Calculated properties

| crystal | space group | case | method | result |
|---|---|---|---|---|
| cubic iridium (Ir) | #225 | under [110] uniaxial compressive stress | DFT (r2SCAN) | transverse strain ε_⊥ orthogonal to [001] and the load under an applied compressive strain of 0.8% 0.1 %; transverse strain ε_⊥ orthogonal to [001] and the load under an applied compressive strain of 2% 0.2 %; transverse strain ε_⊥ orthogonal to [001] and the load under an applied compressive strain of 4% 0.4 %; transverse strain ε_⊥ orthogonal to [001] and the load under an applied compressive strain of 6% 0.7 %; transverse strain ε_⊥ orthogonal to [001] and the load under an applied compressive strain of 8% 0.9 %; transverse strain ε_⊥ orthogonal to [001] and the load under an applied compressive strain of 10% 1.1 % |
| cubic tungsten (W) | #229 | relaxed [100] tensile loading at a fixed hydrostatic pressure of 4 GPa, with the pressurized crystal as the stress and strain reference | DFT (r2SCAN) | ε_trans (⊥ load, ⊥ [010]) at ε_axial = +1% -0.3 %; ε_trans (⊥ load, ⊥ [010]) at ε_axial = +2.5% -0.7 %; ε_trans (⊥ load, ⊥ [010]) at ε_axial = +5% -1.3 %; ε_trans (⊥ load, ⊥ [010]) at ε_axial = +7.5% -2.0 %; ε_trans (⊥ load, ⊥ [010]) at ε_axial = +10% -2.8 %; ε_trans (⊥ load, ⊥ [010]) at ε_axial = +12.5% -3.6 % |